Calculated properties

SbAsO4 [P21/c]
functional: hybrid DFT (HSE06)
calculated smallest direct gap: 4.60 eV
theoretical density: 5.02 g/cc